* RuOsN4 (No. 31), 2 + 2 superlattice: PBEsol+SOC (remark: doubtful: it includes the strain energy of another functional's geometry) enthalpy of formation 0.2 eV atom⁻¹
* Pb2Sn2SSeTe2 (No. 166), 4 + 4 superlattice: DFT-r2SCAN m_e* 0.12 m0
* TiSnS4 (P-4m2), 2 + 2 superlattice: DFT-r2SCAN enthalpy of formation -1.0 eV atom⁻¹
* Ni4RhTi (No. 216): PET-OMat-S (machine-learned potential) mean atomic volume 12 A^3/atom
* VWNi8 (Pmmn), 2 + 2 superlattice: DFT-r2SCAN (remark: doubtful: the average over energy may be far from the value at the Fermi level itself, and can even change the other way) density of states within about 0.4 eV of the Fermi energy 1.333 states/eV per atom
* CrCu3 (Pm-3m): vdW-DF-cx (remark: not the ground state; doubtful: it includes the strain energy of another functional's geometry) enthalpy of formation 0.3 eV atom⁻¹
* Cu3Al (Pmmn): DFT-r2SCAN a-axis length 4.189 Å, unit-cell edge length b 5.131 Å, c lattice constant 4.483 Å, crystallographic density D_x 7.500 g cm⁻³, mean nearest-neighbour distance 2.560 Å, mean bond length at the Cu site for 12-fold coordination 2.573 Å
* Ag2CsI2Br (No. 63): DFT-PBEsol enthalpy of formation -0.9 eV atom⁻¹
* NiPdAl (P4/mbm), 1 + 1 superlattice: MACE-MPA-0 (machine-learned potential) enthalpy of formation -0.4 eV atom⁻¹
* In2Cu2Au2NiCo (No. 47), 2 + 2 superlattice: PBEsol+DMFT (remark: not the ground state) maximum long-time d-shell magnetic moment in the paramagnetic phase 0.820 μB, max. instantaneous d moment 1.552 μB, quasiparticle mass renormalisation 1.883
* Hf2Cu2SnSiP2 (P-4m2): DFT-PBEsol enthalpy of formation -0.6 eV atom⁻¹
* AlB2-type YB2 (P6/mmm): DFT-HSE06 density of states within about 0.4 eV of the Fermi energy 0.238 states/eV per atom, VRH shear modulus G 166.5 GPa, Young's modulus (Voigt–Reuss–Hill average) 377.5 GPa, elastic stiffness coefficient c11 389.6 GPa, elastic stiffness coefficient c12 53.35 GPa, elastic stiffness coefficient c13 71.41 GPa
* Zn3Ir3Co2 (Pmmm), 1 + 1 superlattice: DFT-PBEsol mean bond length at the Zn site for 12-fold coordination 2.628 Å
* NiTa (No. 51): vdW-DF3-opt2 mean atomic volume 14 A^3/atom
* CoSeS (No. 31): DFT-HSE06 density of states within about 0.4 eV of the Fermi energy 0.200 states/eV per atom, spin polarization near the Fermi level 100 %, highest spin magnetic moment among all atomic sites 1.272 μB
* Sc3Sb2Te (P-3m1): HSE12 density of states within about 0.4 eV of the Fermi energy 0.298 states/eV per atom
* Y3Ru2Zn (P4/mmm): DFT-r2SCAN a-axis length 3.427 Å, c lattice constant 10.56 Å, crystallographic density D_x 7.153 g cm⁻³, mean nearest-neighbour distance 2.952 Å, mean bond length at the Zn site for 14-fold coordination 3.259 Å
* RhCu3 (I4/mmm): PET-OMat-S (machine-learned potential) enthalpy of formation 0.1 eV atom⁻¹
* HgGeBiSb (I212121), 1 + 1 superlattice: DFT-PBEsol enthalpy of formation 0.1 eV atom⁻¹
* Mo5Nb (No. 12): DFT-r2SCAN calculated band gap 0.0 eV
* InBAl4P2Sb4 (Pmm2), 2 + 2 superlattice: DFT-r2SCAN density of states within about 0.4 eV of the Fermi energy 0.067 states/eV per atom
* RhIrFe2Ti4 (No. 129), 2 + 2 superlattice: DFT-PBEsol enthalpy of formation -0.6 eV atom⁻¹
* TiFe2Al (P4/mmm): PET-OMat-S (machine-learned potential) enthalpy of formation -0.4 eV atom⁻¹
* RbCN (No. 160): HSE06+BSE binding energy of the lowest Q = 0 exciton 2.720 eV, photon energy of the first optically allowed exciton resonance 4.582 eV, onset energy of strong light absorption (abs. coeff. 10/μm) 4.489 eV, reflectance (589 nm) 5.995 %, refractive index n (λ = 589 nm) 1.649
* Ni6SiGe (No. 225), 1 + 1 superlattice: MACE-MPA-0 (machine-learned potential) compression modulus 198 GPa
* GeSnC (No. 109): DFT-HSE06 (remark: doubtful: it relaxed to a cell whose proportions differ from the given one's by over 8%) mean atomic volume 18 A^3/atom
* TiHfO (No. 10), 1 + 1 superlattice: DFT-r2SCAN mean atomic volume 14 A^3/atom
* CdAgCuAuSc4 (No. 160), 1 + 1 superlattice: AM05 density of states within about 0.4 eV of the Fermi energy 0.922 states/eV per atom
* CrVN (No. 157), 1 + 1 superlattice: r2SCAN+rVV10 mean atomic volume 10 A^3/atom
* Sr2AuBi (Fm-3m): PBEsol+D3(BJ) (remark: doubtful: it includes the strain energy of another functional's geometry) enthalpy of formation -0.9 eV atom⁻¹
* ZnNi4Sc (No. 216): DFT-HSE06 (remark: doubtful: it includes the strain energy of another functional's geometry) enthalpy of formation -0.3 eV atom⁻¹
* CsRbHfF4Br2 (Cm), 1 + 1 superlattice: DFT-r2SCAN mean atomic volume 27 A^3/atom